Computed values

monoclinic Fe<sub>3</sub>Tb<sub>4</sub>B<sub>6</sub> (space group #12); r2SCAN; number of electrons in occupied 5d states per Tb atom: 2.2; normalized first moment of the occupied Tb 5d projected density of states about E<sub>F</sub>: -2.35 eV; number of electrons in occupied 3d states per Fe atom: 6.7; normalized first moment of the occupied Fe 3d projected density of states about E<sub>F</sub>: -2.33 eV; number of electrons in occupied 2p states per B atom: 2.5; normalized first moment of the occupied B 2p projected density of states about E<sub>F</sub>: -4.53 eV
La6Pd13Zn4 (space group Im-3m); r2SCAN; number of electrons in occupied 3d states per Zn atom: 10; normalized first moment of the occupied Zn 3d projected density of states about E<sub>F</sub>: -7.30 eV
triclinic Se<sub>2</sub>F (space group #1); r2SCAN+rVV10; number of electrons in occupied 4p states per Se atom: 3.5; centre of gravity of the occupied Se 4p states with respect to the top of the valence band: -3.38 eV; number of electrons in occupied 2p states per F atom: 5.5; centre of gravity of the occupied F 2p states with respect to the top of the valence band: -4.02 eV
monoclinic PtCoTi<sub>2</sub> (space group #10); r2SCAN; number of electrons in occupied 3d states per Ti atom: 2.9; normalized first moment of the occupied Ti 3d projected density of states about E<sub>F</sub>: -2.31 eV; number of electrons in occupied 3d states per Co atom: 7.8; normalized first moment of the occupied Co 3d projected density of states about E<sub>F</sub>: -2.57 eV; number of electrons in occupied 5d states per Pt atom: 8.9; normalized first moment of the occupied Pt 5d projected density of states about E<sub>F</sub>: -4.35 eV
ScGeNbO6 (space group P42nm); r2SCAN; number of electrons in occupied 3d states per Sc atom: 1.1; centre of gravity of the occupied Sc 3d states with respect to the top of the valence band: -3.11 eV; number of electrons in occupied 4s states per Ge atom: 0.6; centre of gravity of the occupied Ge 4s states with respect to the top of the valence band: -7.85 eV; number of electrons in occupied 4p states per Ge atom: 0.9; centre of gravity of the occupied Ge 4p states with respect to the top of the valence band: -5.03 eV
orthorhombic CuBiAgO<sub>4</sub> (space group #74); r2SCAN+U; number of electrons in occupied 4d states per Ag atom: 9.8; normalized first moment of the occupied Ag 4d projected density of states about E<sub>F</sub>: -1.72 eV; number of electrons in occupied 6s states per Bi atom: 1.1; normalized first moment of the occupied Bi 6s projected density of states about E<sub>F</sub>: -9.82 eV; number of electrons in occupied 6p states per Bi atom: 1.1; normalized first moment of the occupied Bi 6p projected density of states about E<sub>F</sub>: -5.00 eV
rhombohedral RbCmO<sub>2</sub> (space group #166); r2SCAN; number of electrons in occupied 4p states per Rb atom: 5.9; centre of gravity of the occupied Rb 4p states with respect to the top of the valence band: -11.27 eV; occupation number n_6d per Cm atom: 1.2; mean energy of filled Cm 6d states referenced to the top of the valence band: -2.92 eV; occupation number n_5f per Cm atom: 7.1; mean energy of filled Cm 5f states referenced to the top of the valence band: -1.22 eV
monoclinic GaLaGe<sub>2</sub>O<sub>7</sub> (space group #14); r2SCAN; number of electrons in occupied 2p states per O atom: 4.9; centre of gravity of the occupied O 2p states with respect to the top of the valence band: -2.22 eV
CuZnRhO4 (space group Imma); r2SCAN+U; number of electrons in occupied 3d states per Cu atom: 9.2; normalized first moment of the occupied Cu 3d projected density of states about E<sub>F</sub>: -3.92 eV; number of electrons in occupied 3d states per Zn atom: 9.9; normalized first moment of the occupied Zn 3d projected density of states about E<sub>F</sub>: -5.61 eV; number of electrons in occupied 4d states per Rh atom: 7.0; normalized first moment of the occupied Rh 4d projected density of states about E<sub>F</sub>: -3.18 eV
triclinic dichromium triselenide (Cr<sub>2</sub>Se<sub>3</sub>) (space group #2); r2SCAN; number of electrons in occupied 3d states per Cr atom: 4.8; normalized first moment of the occupied Cr 3d projected density of states about E<sub>F</sub>: -2.37 eV; number of electrons in occupied 4p states per Se atom: 4.6; normalized first moment of the occupied Se 4p projected density of states about E<sub>F</sub>: -3.13 eV
triclinic C<sub>8</sub>H<sub>34</sub>Al<sub>2</sub>N<sub>6</sub>O<sub>16</sub>P<sub>4</sub> (space group #2); r2SCAN+rVV10; number of electrons in occupied 2p states per N atom: 4.0; centre of gravity of the occupied N 2p states with respect to the top of the valence band: -6.46 eV; number of electrons in occupied 1s states per H atom: 0.6; centre of gravity of the occupied H 1s states with respect to the top of the valence band: -5.72 eV; number of electrons in occupied 3p states per Al atom: 0.7; centre of gravity of the occupied Al 3p states with respect to the top of the valence band: -4.67 eV
trigonal CrSrTeO<sub>6</sub> (space group #163); r2SCAN; number of electrons in occupied 3d states per Cr atom: 3.9; centre of gravity of the occupied Cr 3d states with respect to the top of the valence band: -2.83 eV; number of electrons in occupied 5s states per Te atom: 0.7; centre of gravity of the occupied Te 5s states with respect to the top of the valence band: -9.73 eV; number of electrons in occupied 5p states per Te atom: 1.2; centre of gravity of the occupied Te 5p states with respect to the top of the valence band: -5.93 eV
CaLa2Te4 (space group Cmcm); r2SCAN+rVV10; number of electrons in occupied 5d states per La atom: 1.8; number of electrons in occupied 4f states per La atom: 0.2; centre of gravity of the occupied La 4f states with respect to the top of the valence band: -1.06 eV; number of electrons in occupied 5s states per Te atom: 1.8; centre of gravity of the occupied Te 5s states with respect to the top of the valence band: -10.02 eV; number of electrons in occupied 5p states per Te atom: 4.8
Fr2KGa3F12 (space group R-3m); r2SCAN; number of electrons in occupied 2p states per F atom: 5.7; centre of gravity of the occupied F 2p states with respect to the top of the valence band: -1.33 eV
monoclinic AuAgRb<sub>4</sub>As<sub>2</sub> (space group #12); r2SCAN+rVV10; number of electrons in occupied 4p states per Rb atom: 6.0; centre of gravity of the occupied Rb 4p states with respect to the top of the valence band: -12.12 eV; number of electrons in occupied 4d states per Ag atom: 9.8; centre of gravity of the occupied Ag 4d states with respect to the top of the valence band: -4.10 eV; number of electrons in occupied 5d states per Au atom: 9.7; centre of gravity of the occupied Au 5d states with respect to the top of the valence band: -3.69 eV
Sr2Rh4GeSb3 (space group P-4m2); r2SCAN; number of electrons in occupied 4d states per Rh atom: 8.6; normalized first moment of the occupied Rh 4d projected density of states about E<sub>F</sub>: -2.58 eV; number of electrons in occupied 4s states per Ge atom: 1.5; normalized first moment of the occupied Ge 4s projected density of states about E<sub>F</sub>: -8.72 eV; number of electrons in occupied 4p states per Ge atom: 2.9; normalized first moment of the occupied Ge 4p projected density of states about E<sub>F</sub>: -3.15 eV
orthorhombic BeLaRbSe<sub>3</sub> (space group #63); r2SCAN+rVV10; number of electrons in occupied 4p states per Rb atom: 6.0; centre of gravity of the occupied Rb 4p states with respect to the top of the valence band: -10.10 eV; number of electrons in occupied 5d states per La atom: 1.7; number of electrons in occupied 4f states per La atom: 0.2; centre of gravity of the occupied La 4f states with respect to the top of the valence band: -0.77 eV; number of electrons in occupied 4p states per Se atom: 4.7
WAlGe (space group F222); r2SCAN; number of electrons in occupied 5d states per W atom: 5.3; normalized first moment of the occupied W 5d projected density of states about E<sub>F</sub>: -2.70 eV; number of electrons in occupied 3p states per Al atom: 2.1; normalized first moment of the occupied Al 3p projected density of states about E<sub>F</sub>: -4.48 eV; number of electrons in occupied 4s states per Ge atom: 1.3; normalized first moment of the occupied Ge 4s projected density of states about E<sub>F</sub>: -9.27 eV
YSc2PtAu2In3 (space group Amm2); r2SCAN; number of electrons in occupied 5d states per Au atom: 9.5; normalized first moment of the occupied Au 5d projected density of states about E<sub>F</sub>: -5.19 eV; number of electrons in occupied 5s states per In atom: 1.2; normalized first moment of the occupied In 5s projected density of states about E<sub>F</sub>: -6.05 eV; number of electrons in occupied 5p states per In atom: 2.5; normalized first moment of the occupied In 5p projected density of states about E<sub>F</sub>: -2.83 eV
monoclinic Na<sub>3</sub>Fe<sub>3</sub>P<sub>4</sub>O<sub>16</sub> (space group #15); r2SCAN+U; number of electrons in occupied 3d states per Fe atom: 5.6; centre of gravity of the occupied Fe 3d states with respect to the top of the valence band: -5.79 eV; number of electrons in occupied 3p states per P atom: 1.0; centre of gravity of the occupied P 3p states with respect to the top of the valence band: -5.05 eV; number of electrons in occupied 2p states per O atom: 5.1; centre of gravity of the occupied O 2p states with respect to the top of the valence band: -2.89 eV
tetragonal Hg<sub>2</sub>Fr<sub>3</sub>Cl<sub>2</sub>F<sub>5</sub> (space group #139); r2SCAN+rVV10; number of electrons in occupied 5d states per Hg atom: 9.9; centre of gravity of the occupied Hg 5d states with respect to the top of the valence band: -4.63 eV; number of electrons in occupied 3p states per Cl atom: 5.6; centre of gravity of the occupied Cl 3p states with respect to the top of the valence band: -1.59 eV; number of electrons in occupied 2p states per F atom: 5.8; centre of gravity of the occupied F 2p states with respect to the top of the valence band: -2.25 eV
tetragonal In<sub>3</sub>TiSc<sub>12</sub> (space group #123); r2SCAN; number of electrons in occupied 3d states per Sc atom: 1.8; normalized first moment of the occupied Sc 3d projected density of states about E<sub>F</sub>: -0.99 eV; number of electrons in occupied 3d states per Ti atom: 2.8; normalized first moment of the occupied Ti 3d projected density of states about E<sub>F</sub>: -0.77 eV; number of electrons in occupied 5s states per In atom: 1.3; normalized first moment of the occupied In 5s projected density of states about E<sub>F</sub>: -5.85 eV
TlGeS2 (space group Pnma); r2SCAN+rVV10; number of electrons in occupied 3p states per S atom: 4.5; centre of gravity of the occupied S 3p states with respect to the top of the valence band: -2.55 eV
monoclinic Zn<sub>3</sub>Mg<sub>9</sub>La (space group #12); r2SCAN; number of electrons in occupied 5d states per La atom: 3.4; normalized first moment of the occupied La 5d projected density of states about E<sub>F</sub>: -1.36 eV; number of electrons in occupied 4f states per La atom: 0.1; normalized first moment of the occupied La 4f projected density of states about E<sub>F</sub>: -0.97 eV; number of electrons in occupied 3d states per Zn atom: 10; normalized first moment of the occupied Zn 3d projected density of states about E<sub>F</sub>: -7.46 eV